Computed values

Rb14Cu30Au15 (P4/mmm, tetragonal), wavelength: 633, thickness: 10; r2SCAN, for the best-conducting or the mean polarisation (remark: above a zero of ε1 at 1.67 eV that is too damped to count); energy of the lowest-lying plasmon mode for the most conducting or the mean polarization: 6.63 eV
Sc2InAl5 (P4/mmm, tetragonal); r²SCAN; bulk elastic modulus: 89 GPa
ScNiC2 (P4/nmm, tetragonal); r²SCAN; crystal density: 5.22 g/cm³; energy above the convex hull of competing phases: 19 meV per atom; cohesive energy: 6.35 eV per atom; DOS at EF: 0.42 per eV per atom
NiSn(BO3)2 (R-3, rhombohedral); r2SCAN+U; crystal density: 5.17 g/cm³; energy above the convex hull of competing phases: -30 meV per atom